DFT results

Formula  Symmetry  Case  Theory  Result  expt.
orthorhombic SnW2TaSe8  Pmm2  -  LDA  DOS near E_F (about ±0.4 eV) 0.445 states/eV per atom  -
trigonal VMoS4  P-3m1  -  PBE+D3(BJ)  DOS near E_F (about ±0.4 eV) 0.267 states/eV per atom; DOS spin polarization near E_F -19.07 %; largest local spin magnetic moment μ_spin 0.712 μB  -
trigonal Sn2CuAu  P3m1  under uniaxial strain of -1% in the [0001] direction  LDA  DOS near E_F (about ±0.4 eV) 0.319 states/eV per atom; applied uniaxial stress (σ > 0 for tension) -1.717 GPa  -
tetragonal NiO (nickelous oxide)  P4/nmm  -  vdW-DF2  DOS near E_F (about ±0.4 eV) 1.031 states/eV per atom; highest Γ-point phonon frequency of the simulation cell 558.9 cm^-1  -
La3TiAl2O9  P4/mmm  +2% biaxial strain in the (001) plane  GGA-PBEsol  DOS near E_F (about ±0.4 eV) 0.205 states/eV per atom; DOS spin polarization near E_F 29.30 %; largest local spin magnetic moment μ_spin 0.395 μB; energy relative to the unstrained structure 9.233 meV atom⁻¹; average in-plane normal stress (+ tensile, − compressive) 6.683 GPa  -
tetragonal NbCrTe2O10  P4  -  GGA-PBEsol  DOS near E_F (about ±0.4 eV) 0.182 states/eV per atom  -
orthorhombic NbV2TiSi8  Pmm2  ε_biax = +2% in the (001) plane, all other strains zero  r²SCAN  DOS near E_F (about ±0.4 eV) 0.492 states/eV per atom; average in-plane normal stress (+ tensile, − compressive) 7.694 GPa  -
pyrite-type palladium diselenide  -  ε_biax = +1.6% in the (111) plane, all other strains zero  r2SCAN+rVV10  DOS near E_F (about ±0.4 eV) 0.559 states/eV per atom  -
orthorhombic Sn3Ag12Sb  Pmm2  under uniaxial strain of -3% in the [100] direction  GGA-PBEsol  DOS near E_F (about ±0.4 eV) 0.247 states/eV per atom; energy relative to the unstrained structure 5.051 meV atom⁻¹; applied uniaxial stress (σ > 0 for tension) -2.938 GPa  -
orthorhombic FeTe (ferrous telluride)  Cmcm  using the VTe cell parameters  GGA-PBEsol  DOS near E_F (about ±0.4 eV) 1.512 states/eV per atom; largest local spin magnetic moment μ_spin 2.603 μB  unstrained FeTe (P4/nmm): ordered moment = 2 μB (for Fe, approximate, slightly off-stoichiometric)
orthorhombic NiFe3Si8  Pmmm  -  GGA-PBEsol  DOS near E_F (about ±0.4 eV) 0.585 states/eV per atom  -
tetragonal Al10W3NbTi2  P4mm  ε_biax = +3% in the (110) plane, all other strains zero  GGA-PBE  DOS near E_F (about ±0.4 eV) 0.518 states/eV per atom  -
Pd2Se3S  P21  +0.75% biaxial strain in the (001) plane  rev-vdW-DF2  DOS near E_F (about ±0.4 eV) 0.301 states/eV per atom; average in-plane normal stress (+ tensile, − compressive) 0.880 GPa  -
tetragonal Al5Ni2Rh5Ti2  P4mm  -  GGA-PBE  DOS near E_F (about ±0.4 eV) 0.583 states/eV per atom  -
trigonal W4V3N7  P3m1  under uniaxial strain of +0.8% in the [0001] direction  r²SCAN  DOS near E_F (about ±0.4 eV) 0.425 states/eV per atom; energy relative to the unstrained structure 1.345 meV atom⁻¹; applied uniaxial stress (σ > 0 for tension) 5.798 GPa  -
Si2CGe  P3m1  +0.5% biaxial strain in the (0001) plane  GGA-PBE  DOS near E_F (about ±0.4 eV) 0.219 states/eV per atom  -
monoclinic SbB2N3  Cm  using the AlB2N3 cell parameters  GGA-PBE  DOS near E_F (about ±0.4 eV) 0.103 states/eV per atom  -
W3PtS2Se6  P3m1  +6.75% shear strain between [1-100] and [0001]  r²SCAN  DOS near E_F (about ±0.4 eV) 0.215 states/eV per atom  -
monoclinic W2CuMgO8  P2  -  GGA-PBE  DOS near E_F (about ±0.4 eV) 0.212 states/eV per atom; DOS spin polarization near E_F -82.61 %; largest local spin magnetic moment μ_spin 0.623 μB  -
tetragonal Cr2PCl  P4mm  -  r²SCAN  DOS near E_F (about ±0.4 eV) 0.556 states/eV per atom; largest local spin magnetic moment μ_spin 2.339 μB  -
tetragonal FeZrRbAs2  I-4m2  NSP calculation  GGA-PBE  DOS near E_F (about ±0.4 eV) 0.925 states/eV per atom  -
klockmannite CuSe  P63/mmc  -  GGA-PBEsol  DOS near E_F (about ±0.4 eV) 0.336 states/eV per atom  -
NbSn3Se8  P-6m2  -2.4% uniaxial strain along [11-20]  rev-vdW-DF2  DOS near E_F (about ±0.4 eV) 0.508 states/eV per atom  -
orthorhombic SnZn2Li6Ni6Ge  Fmm2  -  LDA  DOS near E_F (about ±0.4 eV) 0.557 states/eV per atom  -
Fe3Co10Pt  P3m1  +2% biaxial strain in the (0001) plane  r²SCAN  DOS near E_F (about ±0.4 eV) 0.915 states/eV per atom; DOS spin polarization near E_F -71.11 %; largest local spin magnetic moment μ_spin 2.915 μB  -
W2MoReS8  P-6m2  at 0.5 GPa  rev-vdW-DF2  DOS near E_F (about ±0.4 eV) 0.298 states/eV per atom  -
Zn3PAs  Cmme  at 16 GPa  r²SCAN  DOS near E_F (about ±0.4 eV) 0.119 states/eV per atom  -
tetragonal NaInO  P4/mmm  -  PW91  DOS near E_F (about ±0.4 eV) 0.238 states/eV per atom; highest Γ-point phonon frequency of the simulation cell 317.4 cm^-1  -
orthorhombic TiSi (titanium monosilicide)  Cmcm  -  revTPSS  DOS near E_F (about ±0.4 eV) 0.571 states/eV per atom  -
TaW2Mo3C6  P3m1  +1.5% biaxial strain in the (0001) plane  GGA-PBE  DOS near E_F (about ±0.4 eV) 0.303 states/eV per atom; energy relative to the unstrained structure 11.14 meV atom⁻¹; average in-plane normal stress (+ tensile, − compressive) 10.82 GPa  -
monoclinic Ni3IrTi4Si4  Pm  -  r²SCAN  DOS near E_F (about ±0.4 eV) 0.567 states/eV per atom  -
Nb2W2Se7Te  Cm  +1.5% biaxial strain in the (100) plane  GFN1-xTB (tight binding)  DOS near E_F (about ±0.4 eV) 0.546 states/eV per atom; energy relative to the unstrained structure 2.839 meV atom⁻¹; average in-plane normal stress (+ tensile, − compressive) 1.661 GPa  -